Compound  Space group  Functional  E_f [eV atom⁻¹]
TiNb₂Ru₃  P4/mmm  PBEsol  -0.37